Simulation summary

At the PBEsol level, CoAgAl2 (Fm-3m) (at 7.5 GPa) shows a calculated band gap of 0.0 eV.